Computed values

Compound	Symmetry	System	Functional	Remark	Surface energy γ [J/m^2]
ScPd(010)	Cmcm	9.8 Å film	HSE06	doubtful: it includes the strain energy of another functional's geometry	1.14